Calculated properties

SevenNet-0 (machine-learned potential) run on (100)-oriented Ag2SnS2Te surface (No. 36), 6.1 Å film finished: surface energy σ = 0.11 J m-2
r²SCAN+rVV10 run on (001)-oriented KFeCl4 surface (No. 14), 4.9 Å film (remark: doubtful: it includes the strain energy of another functional's geometry) finished: surface energy σ = 0.12 J m-2
r2SCAN meta-GGA run on (100)-oriented SrAg3Ga surface (No. 107), 7.0 Å film finished: surface energy σ = 0.81 J m-2
SevenNet-l3i5 (machine-learned potential) run on alpha-spodumene (LiAlSi2O6), (001) surface, 7.4 Å film finished: surface energy σ = 1.38 J m-2
HSE06 hybrid DFT run on (11-20)-oriented TiNb2Ru3 surface (No. 164), 8.8 Å film (remark: doubtful: it includes the strain energy of another functional's geometry) finished: surface energy σ = 2.12 J m-2
GGA-PBEsol run on (110)-oriented Ba3ZnN2O surface (No. 123), 11.5 Å film finished: surface energy σ = 0.37 J m-2
GGA-PBEsol run on (10-10)-oriented Zr2MoB6 surface (No. 191), 13.9 Å film finished: surface energy σ = 2.85 J m-2
r²SCAN+SOC run on (010)-oriented Rb2CdSbH surface (No. 11), 9.4 Å film (remark: doubtful: it includes the strain energy of another functional's geometry) finished: surface energy σ = 0.30 J m-2
EAM (force field) run on (110)-oriented tetragonal Zr2Cu surface, 11.3 Å film finished: surface energy σ = 1.27 J m-2
GGA-PBEsol run on (001)-oriented YCuS2 surface (No. 19), 6.2 Å film finished: surface energy σ = 0.58 J m-2
HSEsol run on Ag4Si (P-421c), (001) surface, 8.6 Å film (remark: doubtful: it includes the strain energy of another functional's geometry) finished: surface energy σ = 1.28 J m-2
HSE06 hybrid DFT run on (100)-oriented Fr2MoOCl5 surface (No. 107), 7.3 Å film finished: surface energy σ = 0.08 J m-2
HSE06 hybrid DFT run on (100)-oriented BaSF surface (No. 12), 8.8 Å film finished: surface energy σ = 0.62 J m-2
SOGGA run on (11-20)-oriented CaSn2Te3 surface (No. 164), 6.7 Å film (remark: doubtful: it includes the strain energy of another functional's geometry) finished: surface energy σ = 0.58 J m-2
r2SCAN meta-GGA run on (010)-oriented ZrPt4Pd surface (No. 63), 17.8 Å film finished: surface energy σ = 2.33 J m-2
r²SCAN+SOC run on (110)-oriented WSb2S surface (No. 12), 6.3 Å film (remark: doubtful: it includes the strain energy of another functional's geometry) finished: surface energy σ = 0.87 J m-2